Within r2SCAN+U, MoO₂F in I4/m is found to have a formation energy of -2.16 eV/atom.
Within r²SCAN, Y₃AsN₄ in R3m is found to have a formation energy of -1.39 eV/atom.
BaZnMoF₇ (barium zinc molybdenum fluoride) in P2₁/c was studied in r2SCAN+U, where its formation energy equals -3.19 eV/atom.
BaZrTe3 in Pnma was studied in r2SCAN+rVV10, where its formation energy equals -1.44 eV/atom.